First-principles data

We ran r²SCAN+D3(BJ) on TaSSe in R3m, #160 and found that its lattice constant a is 3.385 Å, its lattice constant c is 18.84 Å, its density is 7.779 g/cm³, its mean distance to the nearest neighbour is 2.508 Å and its mean spacing of the layers is 6.281 Å.

We ran DFT (r2SCAN) on Cd replacing Zn in cubic ZnSe (1/27 substitution) and found that its lattice constant a is 5.683 Å, its mean distance from the doped site to its 4 nearest neighbours is 2.606 Å and its change in volume per atom is 0.925 %.

When V2Mo2Se7Te in Cm, #8 is calculated with rVV10, the lattice constant a is 26.99 Å, the lattice constant b is 3.395 Å and the lattice constant c is 5.880 Å.

We ran DFT (r2SCAN) on ZnCu2SiS2Te2 in C2, #5 and found that its lattice constant a is 12.40 Å, its lattice constant b is 5.604 Å and its lattice constant c is 5.578 Å.